Calculated properties

Calculations on CsKLi$_{2}$Se$_{2}$ in P4mm with DFT-PBEsol yield an elastic constant C13 of 13.37 GPa, an elastic constant C33 of 22.78 GPa, an elastic constant C44 of 8.41 GPa, a Poisson's ratio (Hill average) of 0.251, a longitudinal speed of sound in a polycrystal of 3.132 km/s and a transverse speed of sound in a polycrystal of 1.806 km/s.

Calculations on Cd6PbTe7 in R3m with DFT-r2SCAN yield a hole mass (harmonic mean over directions) of 0.367 m_e.

Calculations on Ti$_{2}$AlC in R-3m with HISS yield a volume of 14 Å³/atom.

Calculations on AlBAs$_{2}$ in P-4m2 (biaxial ε$_{∥}$ = +0.5%, (001) plane) with DFT-PBEsol (remark: without LO-TO splitting) yield a highest zone-center phonon of 600 cm-1.

Calculations on PtSi in P4/nmm with r²SCAN+SOC yield a density of states within about 0.2 eV of the Fermi level of 0.135 states/eV per atom.

Calculations on Zr$_{3}$RuAl$_{3}$Sn$_{2}$ in P-62m with r²SCAN+rVV10 yield a density of states within about 0.2 eV of the Fermi level of 0.551 states/eV per atom.

With DFT-r2SCAN, we obtain for SnSi$_{6}$C in Pm (biaxial ε$_{∥}$ = -2.25%, (100) plane) a calculated band gap of 0.0 eV.

Calculations on chalcopyrite AgAlS$_{2}$ with DFT-PBEsol yield a formation energy of -0.8 eV/atom.

Calculations on YScSeS in Cm with DFT-HSE06 yield a volume of 21 Å³/atom.

With optB88-vdW, we obtain for elpasolite-type NaK2GaF6 in Fm-3m a calculated band gap of 6.1 eV.

With HSE12s, we obtain for Ni$_{2}$AuPb in P4/mmm a lowest optical phonon at the zone centre (negative if imaginary) of 59.13 cm⁻¹.

With DFT-HSE06, we obtain for NaHgBiF6 in P3 a calculated band gap of 4.8 eV.

With r²SCAN+rVV10, we obtain for MoRu$_{2}$ in Cmcm a density of states within about 0.2 eV of the Fermi level of 0.942 states/eV per atom.

Calculations on AgCuCdSiSe$_{4}$ in I-4 (+3.6% [110] uniaxial strain) with DD-r²SCANH yield a calculated band gap of 1.3 eV.

Calculations on monoclinic LuNbS₄ in P2/c with DFT-PBEsol yield an electron effective mass of 1.16 m_e.

Calculations on K$_{2}$BaSnI$_{6}$ in R3 with DFT-r2SCAN (remark: without LO-TO splitting) yield a highest zone-center phonon of 107 cm-1.